{"formula": "GaFe₃Mn₃Si", "sg": "R3m", "case": "+1% uniaxial strain parallel to [0001]", "xc": "DFT-PBE", "remark": "doubtful", "near-Fermi-level density of states (DOS, window half-width ≈ 0.2 eV) [states/eV per atom]": 0.574, "DOS spin polarization near EF [%]": 70.43, "maximum local spin moment [μ_B]": 2.493, "energy difference ΔE with respect to the unstrained lattice [meV/atom]": 1.122, "uniaxial stress (tension positive) [GPa]": 3.230}
{"formula": "MnFePt2", "sg": "I-4m2", "case": "-1.5% uniaxial strain along [001]", "xc": "DFT-PBE", "near-Fermi-level density of states (DOS, window half-width ≈ 0.2 eV) [states/eV per atom]": 0.717, "average Fermi velocity [10⁵ m/s]": 3.120, "DOS spin polarization near EF [%]": 54.73, "maximum local spin moment [μ_B]": 3.499, "energy difference ΔE with respect to the unstrained lattice [meV/atom]": 1.705, "uniaxial stress (tension positive) [GPa]": -2.428}
{"formula": "NbTaC", "sg": "P3m1", "case": "(101̄0) in-plane biaxial strain of +1.5%", "xc": "DFT-PBEsol", "remark": "doubtful: the k-mesh, or the interpolation on it, may be too coarse", "near-Fermi-level density of states (DOS, window half-width ≈ 0.2 eV) [states/eV per atom]": 0.282}
{"formula": "MoTiSe₂Te₂", "sg": "P6̄m2", "case": "under biaxial strain of +1.6% in the (0001) plane, other dimensions fixed", "xc": "vdW-DF", "near-Fermi-level density of states (DOS, window half-width ≈ 0.2 eV) [states/eV per atom]": 0.387}
{"formula": "Ru₅Nb₂Ti₃", "sg": "P2/m", "case": "+0.8% uniaxial strain parallel to [100]", "xc": "DFT-r2SCAN", "near-Fermi-level density of states (DOS, window half-width ≈ 0.2 eV) [states/eV per atom]": 0.635, "energy difference ΔE with respect to the unstrained lattice [meV/atom]": 0.712, "uniaxial stress (tension positive) [GPa]": 2.096}
{"formula": "CsCl-type MgRh", "xc": "DFT-PBEsol", "remark": "doubtful", "near-Fermi-level density of states (DOS, window half-width ≈ 0.2 eV) [states/eV per atom]": 0.634}
{"formula": "CuGaSSe", "case": "sheet", "xc": "PW91", "near-Fermi-level density of states (DOS, window half-width ≈ 0.2 eV) [states/eV per atom]": 0.641}
{"formula": "B2 MgLa", "sg": "Pm3̄m", "xc": "DFT-r2SCAN", "near-Fermi-level density of states (DOS, window half-width ≈ 0.2 eV) [states/eV per atom]": 1.035, "average Fermi velocity [10⁵ m/s]": 3.513}
{"formula": "Ag₂Li", "sg": "P3̄m1", "xc": "DFT-r2SCAN", "near-Fermi-level density of states (DOS, window half-width ≈ 0.2 eV) [states/eV per atom]": 0.280, "average Fermi velocity [10⁵ m/s]": 11.62}
{"formula": "Hg₂La", "sg": "P6/mmm", "case": "(0001) in-plane biaxial strain of -1%", "xc": "revPBE", "near-Fermi-level density of states (DOS, window half-width ≈ 0.2 eV) [states/eV per atom]": 0.800, "average Fermi velocity [10⁵ m/s]": 4.803}
{"formula": "Fe2CoNi5", "sg": "P4/mmm", "xc": "PW91", "near-Fermi-level density of states (DOS, window half-width ≈ 0.2 eV) [states/eV per atom]": 0.545, "DOS spin polarization near EF [%]": -48.26, "maximum local spin moment [μ_B]": 2.966}
{"formula": "Al2Cu", "sg": "P4/mmm", "xc": "DFT (LDA)", "near-Fermi-level density of states (DOS, window half-width ≈ 0.2 eV) [states/eV per atom]": 0.290, "ΔE relative to Fm3̄m [meV/atom]": 157.3}
{"formula": "Ga", "sg": "Cmce", "case": "-3% biaxial strain in the (001) plane", "xc": "DFT-PBEsol", "near-Fermi-level density of states (DOS, window half-width ≈ 0.2 eV) [states/eV per atom]": 0.207, "energy difference ΔE with respect to the unstrained lattice [meV/atom]": 13.85, "average in-plane stress (σxx + σyy)/2 (tensile > 0) [GPa]": -3.927}
{"formula": "CoMn₂", "sg": "Fmmm", "xc": "DFT-r2SCAN", "near-Fermi-level density of states (DOS, window half-width ≈ 0.2 eV) [states/eV per atom]": 1.141, "average Fermi velocity [10⁵ m/s]": 2.867, "DOS spin polarization near EF [%]": 42.99, "maximum local spin moment [μ_B]": 1.814}
{"formula": "SnSSe", "sg": "R3m", "xc": "revTPSS", "near-Fermi-level density of states (DOS, window half-width ≈ 0.2 eV) [states/eV per atom]": 0.312, "average Fermi velocity [10⁵ m/s]": 5.604}
{"formula": "V₂TiHfSi₄", "sg": "Pmmm", "xc": "DFT-r2SCAN", "near-Fermi-level density of states (DOS, window half-width ≈ 0.2 eV) [states/eV per atom]": 0.520}
{"formula": "B₂NP", "sg": "P3̄m1", "case": "at 1 GPa", "xc": "DFT (LDA)", "near-Fermi-level density of states (DOS, window half-width ≈ 0.2 eV) [states/eV per atom]": 0.097}
{"formula": "NiCo₂Fe₂", "sg": "C2/m", "xc": "DFT-PBEsol", "near-Fermi-level density of states (DOS, window half-width ≈ 0.2 eV) [states/eV per atom]": 0.950, "DOS spin polarization near EF [%]": -62.14, "maximum local spin moment [μ_B]": 2.610}
{"formula": "SnPdNiAu", "sg": "P3m1", "case": "(112̄0) in-plane biaxial strain of -3%", "xc": "DFT-PBE", "remark": "doubtful: the k-mesh, or the interpolation on it, may be too coarse", "near-Fermi-level density of states (DOS, window half-width ≈ 0.2 eV) [states/eV per atom]": 0.495}
{"formula": "TaSiAs", "sg": "P4/nmm", "case": "-0.5% biaxial strain in the (001) plane", "xc": "DFT (LDA)", "near-Fermi-level density of states (DOS, window half-width ≈ 0.2 eV) [states/eV per atom]": 0.238}
{"formula": "MoHfN₂", "sg": "P3̄m1", "xc": "DFT-PBEsol", "near-Fermi-level density of states (DOS, window half-width ≈ 0.2 eV) [states/eV per atom]": 0.292}
{"formula": "VSi2", "sg": "I4/mmm", "xc": "DFT-PBE", "near-Fermi-level density of states (DOS, window half-width ≈ 0.2 eV) [states/eV per atom]": 0.414}
{"formula": "ZnGeSi2N4", "sg": "I-4", "case": "at 6 GPa", "xc": "DFT-PBE", "near-Fermi-level density of states (DOS, window half-width ≈ 0.2 eV) [states/eV per atom]": 0.090}
{"formula": "Hg₂LiSi₂", "sg": "P4/mbm", "case": "lattice parameters set to LiRh₂Si₂ values", "xc": "rSCAN", "remark": "doubtful", "near-Fermi-level density of states (DOS, window half-width ≈ 0.2 eV) [states/eV per atom]": 0.239}